{"compound": "PbCd3Se4", "space_group": "R3m", "method": "PET-MAD-S 1.6 (machine-learned potential)", "formation energy [eV per atom]": -0.67}